First-principles data

BaAuP in I4_1md, No. 109 / r²SCAN / volume 25.6 A^3/atom
ZnTlAlS3Te in P1, No. 1 / PBEsol / formation energy from the elements -0.56 eV per atom
Br3F in Cmc2_1, No. 36, under 2 GPa / HSE06+BSE / exciton binding energy (lowest direct state) 1.218 eV / first bright exciton energy EX 2.376 eV
MnCoNi4 in Pmmm, No. 47 / AM05 / magnetic moment 1.17 μ_B/atom
ZrTi3Mo6Cr2 in R3m, No. 160, cell parameters taken from Hf3ZrMo6Cr2 / r²SCAN (remark: without LO-TO splitting) / ω_max(Γ) 320 1/cm
MgMnNi4Au2N2 in I4/mmm, No. 139, -1% biaxial strain parallel to (100) / HSE03 (remark: not the ground state) / theoretical Eg 0.00 eV
HfNbSn in I4mm, No. 107 / PBEsol+DMFT / maximum long-time d-shell magnetic moment in the paramagnetic phase 0.194 μB / instantaneous d-shell moment (maximum over sites) 1.771 μB / ratio of the quasiparticle effective mass to the band mass 1.107
Sc4CuRuAg4 in Cmmm, No. 65 / HSE06 / volume 18.0 A^3/atom
AgGa3As2Te2 in P-4m2, No. 115 / HSE06 / formation energy from the elements -0.40 eV per atom
NaC2Se2 in C2/m, No. 12 / LDA (remark: doubtful: it includes the strain energy of another functional's geometry) / formation energy from the elements 0.21 eV per atom
Al2GeSe in I-42d, +3% biaxial strain in the (001) plane / r²SCAN / theoretical Eg 1.49 eV
K5H4F in R-3m, No. 166 / HSE06 (remark: without LO-TO splitting) / ω_max(Γ) 802 1/cm
MgZr3 in I4/mmm, No. 139 / r2SCAN+D3(BJ) (remark: doubtful) / average Fermi velocity 2.524 10⁵ m/s
Al5P2AsBi2 in I-4m2, No. 119, cell parameters taken from Al5P2AsSb2 / HISS / theoretical Eg 1.13 eV
LaLuO3 (lanthanum lutetium oxide) in P3m1, No. 156, under 3 GPa / PET-OMat-S (machine-learned potential) (remark: without LO-TO splitting) / ω_max(Γ) 523 1/cm
ScCoPdIn in F-43m, No. 216 / PBEsol / lowest zone-center optical phonon frequency (negative if imaginary) 140.3 1/cm